| Formula | Space group | System | Method | Remark | Formation energy [eV/atom] | expt. |
|---|---|---|---|---|---|---|
| WC-type niobium nitride | - | - | PBE | - | -1.14 | NbN (hexagonal): formation enthalpy -56.8 kcal/mol |
| CaGeN$_2$ | I$\bar{4}$2d | - | PBEsol | - | -0.79 | - |
| MoSeTe | Pmn21 | sheet, 1 layer | MACE-MPA-0 (machine-learned potential) | doubtful: it includes the strain energy of another functional's geometry | -0.42 | - |
| MoRuAl$_4$ | Cmmm | - | PBE | - | -0.35 | - |
| SrCu$_2$Ga | R$\bar{3}$m | - | r2SCAN | doubtful: it includes the strain energy of another functional's geometry | -0.28 | - |
| CsCl-type ruthenium monosilicide | Pm$\bar{3}$m | - | PBEsol | - | -0.69 | RuSi (phase not stated): formation enthalpy -84.5 kJ/mol (298 K) |
| WMoO4 | Cmmm | - | PBEsol | - | -1.98 | - |
| Li$_2$BaMgAs$_2$O$_8$ | P$\bar{3}$ | - | PBE | doubtful: it includes the strain energy of another functional's geometry | -2.01 | - |